Q: What does MS0 give for AgPtAu6 (I4/mmm, no. 139)?
A: The atomic volume is 16.5 A^3/atom.

Task: estimate the DFT-PBEsol result for CaBi2O6 (P-31m, no. 162) (+1% equibiaxial strain in (10-10)).
Answer: ΔE vs. the undeformed cell 0.913 meV/atom and mean biaxial stress (tension positive) 1.253 GPa